compound, symmetry, method, remark, result
PbZn3Se4, R3m, SCAN, doubtful: it includes the strain energy of another functional's geometry, formation energy -0.6 eV per atom
CoCaOS, Cmc21, PBEsol+DMFT, -, maximum dynamically screened moment of a d shell in the paramagnetic state 2.782 μB; largest equal-time local magnetic moment of any d shell 2.826 μB